First-principles data

Within DFT-PBE, Ni4AlGe in Pmc21 is found to have a ΔE_f of -0.41 eV atom⁻¹.

ordered ZrS1.75Se0.25 in P3m1 was studied in PET-MAD-S 1.6+D3(BJ) (machine-learned potential), where its ΔE_f equals -1.85 eV atom⁻¹.